First-principles data

Measurements on NiP2 (phase not stated) find a density of 4.7 g/cm³ (synthesised at 65 kbar). When NiP2 (Pnnm) is calculated with r²SCAN, the density is 4.87 g/cm³, the energy above competing phases is -57 meV/atom, the cohesive energy is 4.24 eV/atom and the states at Fermi level is 0.19 per eV per atom.
When Al₃Ga₂Ir₁₂Sc₆Sn (P4/mmm) is calculated with r²SCAN, the density is 13.24 g/cm³, the energy above competing phases is 21 meV/atom, the cohesive energy is 6.34 eV/atom and the states at Fermi level is 0.31 per eV per atom.
We ran r²SCAN on Al₂Nb₃Re₄ (I4/mmm) and found that its density is 12.75 g/cm³, its energy above competing phases is 4 meV/atom, its cohesive energy is 6.66 eV/atom and its states at Fermi level is 0.57 per eV per atom.
When Bi2Hg3O6 (R-3c) is calculated with r2SCAN+rVV10, the density is 8.20 g/cm³, the energy above competing phases is 117 meV/atom and the cohesive energy is 2.96 eV/atom.
When ReW (P4₂/mmc) is calculated with r²SCAN, the density is 19.89 g/cm³, the energy above competing phases is 76 meV/atom, the cohesive energy is 7.69 eV/atom and the states at Fermi level is 0.84 per eV per atom.
We ran r2SCAN+rVV10 on PbSn7O16 (P2) and found that its density is 7.47 g/cm³, its energy above competing phases is 16 meV/atom and its cohesive energy is 4.86 eV/atom.
When Hg2Cd2GeS6 (Cc) is calculated with r2SCAN+rVV10, the density is 5.76 g/cm³, the energy above competing phases is 7 meV/atom and the cohesive energy is 2.91 eV/atom.
When CsMg6Al5Te14 (P1) is calculated with r²SCAN, the density is 4.08 g/cm³ and the energy above competing phases is -6 meV/atom.
When ordered Mg₀.₂₅Zn₀.₇₅ (Pm3̄m) is calculated with r²SCAN, the density is 5.84 g/cm³, the energy above competing phases is 96 meV/atom, the cohesive energy is 1.56 eV/atom and the states at Fermi level is 0.29 per eV per atom.
When AuCuTe₄W (P4̄2c) is calculated with r²SCAN, the density is 7.46 g/cm³, the energy above competing phases is 47 meV/atom and the cohesive energy is 3.54 eV/atom.
When Ba₂KO₁₂SrTa₂Ti₂ (P6₃/mmc) is calculated with r²SCAN, the density is 6.61 g/cm³, the energy above competing phases is 22 meV/atom and the cohesive energy is 6.55 eV/atom.
We ran r2SCAN+rVV10 on LaTe₆Y₄ (Cmcm) and found that its density is 6.11 g/cm³, its energy above competing phases is 21 meV/atom, its cohesive energy is 5.01 eV/atom and its states at Fermi level is 0.38 per eV per atom.
When antiperovskite AlNSc₃ is calculated with r²SCAN, the density is 3.42 g/cm³, the energy above competing phases is -81 meV/atom, the cohesive energy is 5.29 eV/atom and the states at Fermi level is 0.48 per eV per atom.
When VO(BO3) (P3) is calculated with r2SCAN+U, the density is 1.93 g/cm³ and the energy above competing phases is 71 meV/atom.
We ran PBEsol on Au₂Na₂Zn (I4/mmm) and found that its density is 6.94 g/cm³, its energy above competing phases is 253 meV/atom and its states at Fermi level is 0.31 per eV per atom.
We ran r2SCAN+U on Ni2GeO4 (Fd-3m) and found that its density is 6.03 g/cm³ and its energy above competing phases is -49 meV/atom.
We ran HSE06 on Ca₃O₈Sc₄ (R3̄m) and found that its density is 3.76 g/cm³ and its energy above competing phases is 140 meV/atom.
When In₂S₄Tl (Fd3̄m) is calculated with r²SCAN, the density is 5.28 g/cm³, the energy above competing phases is 84 meV/atom, the cohesive energy is 3.27 eV/atom and the states at Fermi level is 0.29 per eV per atom.
We ran r²SCAN on Ca₄N₄ScY (P2/m) and found that its density is 3.07 g/cm³, its energy above competing phases is 64 meV/atom, its cohesive energy is 4.87 eV/atom and its states at Fermi level is 0.14 per eV per atom.
When In₄MgP₄Te (P1) is calculated with r2SCAN+rVV10, the density is 4.54 g/cm³ and the cohesive energy is 3.35 eV/atom.
We ran r²SCAN on TiV₇ (Im3̄m) and found that its density is 5.94 g/cm³, its cohesive energy is 4.63 eV/atom and its states at Fermi level is 1.381 per eV per atom.
When BiP (bismuth monophosphide) (Pnma) is calculated with HSE06+D3, the density is 8.50 g/cm³ and the energy above competing phases is 96 meV/atom.
As measured, V2O5 (rhombic, Pmmn) has a density of 3.357 g/cm³ (291 K). We ran r2SCAN+U on V2O5 (C2/m) and found that its density is 2.98 g/cm³ and its energy above competing phases is 40 meV/atom.
We ran r²SCAN on LiPd2Cu2 (Amm2) and found that its density is 9.00 g/cm³, its energy above competing phases is 16 meV/atom, its cohesive energy is 3.74 eV/atom and its states at Fermi level is 0.24 per eV per atom.
We ran r²SCAN on Cu₃Hf (Pmmn) and found that its density is 11.05 g/cm³, its energy above competing phases is 35 meV/atom, its cohesive energy is 4.65 eV/atom and its states at Fermi level is 0.49 per eV per atom.
When B20 GeRu is calculated with r²SCAN, the density is 10.09 g/cm³ and the cohesive energy is 5.35 eV/atom.
When InSb₇Sn₄ (P3̄m1) is calculated with r2SCAN+rVV10, the density is 7.01 g/cm³, the energy above competing phases is 35 meV/atom, the cohesive energy is 3.01 eV/atom and the states at Fermi level is 0.35 per eV per atom.
When Zn2NiO4 (Imma) is calculated with r2SCAN+U, the density is 5.94 g/cm³, the energy above competing phases is 75 meV/atom and the states at Fermi level is 0.28 per eV per atom.
We ran r2SCAN+rVV10 on Na₂NbSe₃ (C2/m) and found that its density is 4.65 g/cm³, its energy above competing phases is 39 meV/atom and its cohesive energy is 3.99 eV/atom.
Experimentally, NiS (millerite, R3m) has a density of 5.374 g/cm³ (from unit cell). Experimentally, NiS (phase not stated) has a cohesive energy of 4.13 eV per atom (heats of formation). When NiS (Fm-3m) is calculated with r²SCAN, the density is 4.51 g/cm³, the energy above competing phases is 80 meV/atom, the cohesive energy is 4.21 eV/atom and the states at Fermi level is 0.87 per eV per atom.
We ran r2SCAN+rVV10 on CdCuO₄Pt (P2/m) and found that its density is 8.81 g/cm³, its energy above competing phases is 244 meV/atom and its cohesive energy is 3.99 eV/atom.
We ran r²SCAN on CCoY (P4₂/mmc) and found that its density is 5.80 g/cm³, its energy above competing phases is -42 meV/atom, its cohesive energy is 5.86 eV/atom and its states at Fermi level is 0.33 per eV per atom.